formula  symmetry  method  formation enthalpy [eV atom⁻¹]
CsNdS2  R-3m  r2SCAN+rVV10  -2.13
diyttrium triselenide  C2/m  r2SCAN meta-GGA  -2.19
ZnSiSe2  Pnma  r2SCAN+rVV10  -0.49
Tl2GeO3  Cmc2_1  HSE06 hybrid DFT  -1.18
Se2S7  P3_1  r2SCAN+rVV10  0.04
Ta4SbSe  Pmma  r2SCAN meta-GGA  -0.33
Zn9O8(OH)F  Pm  HSE06+D3  -1.57
MnFeCoSb  P2_1/m  r2SCAN meta-GGA  0.02